gas-phase dissociation PH2(OSiMe3) → PH2 + OSiMe3 / CCSD(T)//ωB97X-D3(BJ) (remark: not checked against measurements) / bond cleavage energy at 0 K: 3.99 eV
amorphous SiO2 sandwiched between Ru(0001) electrodes with 1.1 additional O atoms/nm², Ru atom (bonded to 9 Ru at 2.55 to 2.75 Å; in the electrode's outer plane) in a stack / r²SCAN ΔSCF (remark: atoms' shifts narrowly missed their lab check; one small model of the interface) / ΔE_B(Ru 3d) relative to RuO4 vapor (solid referred to the Fermi level, vapor to the vacuum level): -15.58 eV / Ru 3d core-level shift relative to the mean binding energy inside the electrode: -0.46 eV